{"formula": "cubic potassium bismuthate", "sg": "Pn3̄", "xc": "r²SCAN", "energy above the convex hull [meV atom⁻¹]": 6, "cohesive energy [eV per atom]": 3.61, "ρ_calc [g/cm^3]": 5.83, "formation enthalpy with spin-orbit coupling [eV per atom]": -1.191}
{"formula": "C2H8Ag2ClN5O3S2", "sg": "P-1", "xc": "r2SCAN+rVV10", "electron density-of-states effective mass [mₑ]": 12, "CB effective density of states at 300 K [cm⁻³]": 1e+21, "energy distance from the lowest conduction band to the next [eV]": 0.05, "effective mass of holes [mₑ]": 3.4, "m_dh* [mₑ]": 3.6, "hole effective density of states (Nv) at 300 K [cm⁻³]": 1.7e+20}
{"formula": "K2Hg3Sn2S8", "sg": "Aea2", "xc": "r2SCAN+rVV10", "formation energy from the elements [eV per atom]": -0.7}
{"formula": "monoclinic La₄Mg₅Co₂", "sg": "P2/m", "xc": "r²SCAN", "remark": "metallic, and in good metals electrons carry most of the heat", "Pugh ratio (K/G)": 3.06, "speed of sound (longitudinal) [km/s]": 3.44, "v_t [km/s]": 1.64, "v_m [km/s]": 1.85, "Θ_D [K]": 183, "minimum lattice thermal conductivity [W m-1 K-1]": 0.42}
{"formula": "tetragonal TaSn₂", "sg": "I4/mcm", "xc": "r²SCAN", "formation energy from the elements [eV per atom]": 0.0}
{"formula": "orthorhombic SrLaNi₂Ge₄", "sg": "Amm2", "xc": "r²SCAN", "average Bader volume of Sr [Å3]": 17.8, "average Bader volume of La [Å3]": 21.8, "average Bader volume of Ni [Å3]": 15.1, "average Bader volume of Ge [Å3]": 21.6}
{"formula": "tetragonal Nb₅Cu₄Ge₄", "sg": "I4/m", "xc": "r²SCAN", "Ge quadrupolar coupling magnitude [MHz]": 10.6, "highest NQR transition frequency for Ge [MHz]": 1.74}
{"formula": "pyrochlore cadmium pyroantimonate", "xc": "r²SCAN", "bandgap pressure coefficient α_P [meV/GPa]": 43.4, "calculated derivative of the band gap with respect to ln V [eV]": -7.74, "calculated dE_g^dir/d ln V [eV]": -7.49, "K [GPa]": 178}
{"formula": "rhombohedral PbEu₂I₆", "sg": "R3̄m", "xc": "r2SCAN+rVV10", "net magnetization [μB/atom]": 1.6}
{"formula": "Y6Al2CO", "sg": "Fm-3m", "xc": "r²SCAN", "volume [Å3/atom]": 22}
{"formula": "rhombohedral RbCuCl₂", "sg": "R3̄m", "xc": "r2SCAN with spin–orbit coupling", "SOC-induced valence-band spin splitting [meV]": 0.00, "valence-band spin-splitting strength α_v [eV Å]": 0.00, "spin-splitting energy ΔE (CB) [meV]": 0.00, "k-linear conduction-band spin-splitting coefficient [eV Å]": 0.00}
{"formula": "tetragonal Rb₂NbBr₄Cl₂", "sg": "I4/mmm", "xc": "r2SCAN+rVV10 shifted to the HSE06 gap", "calculated offset of the absorption onset above the band gap [eV]": 0.26, "energy at which direct absorption first reaches 10 per micrometre [eV]": 3.02, "direct-transition absorption coefficient α(589 nm) [per μm]": 0.042, "ideal solar cell efficiency for a 0.5 μm thick absorber with direct absorption only [%]": 4.5}
{"formula": "triclinic Ba₇Ta₃O₁₅", "sg": "P1", "xc": "r²SCAN", "11 component of the elastic stiffness tensor in Voigt notation [GPa]": 142, "12 component of the elastic stiffness tensor in Voigt notation [GPa]": 50.8, "13 component of the elastic stiffness tensor in Voigt notation [GPa]": 57.1, "22 component of the elastic stiffness tensor in Voigt notation [GPa]": 134, "23 component of the elastic stiffness tensor in Voigt notation [GPa]": 51.7, "33 component of the elastic stiffness tensor in Voigt notation [GPa]": 144}
{"formula": "orthorhombic BaPbSe₂", "sg": "Pmm2", "xc": "r2SCAN+rVV10", "formation energy from the elements [eV per atom]": -1.5}
{"formula": "orthorhombic CrIr", "sg": "Cmmm", "xc": "r²SCAN", "3d-projected local density of states at the Fermi level per eV per chromium atom": 0.60, "5d-projected local density of states at the Fermi level per eV per iridium atom": 0.35}
{"formula": "orthorhombic HfNb₃B₄", "sg": "Pmm2", "xc": "r²SCAN", "CIE L*": 75, "CIELAB a*": 2, "b* (CIELAB color)": 3, "CIE 1976 a,b chroma": 3}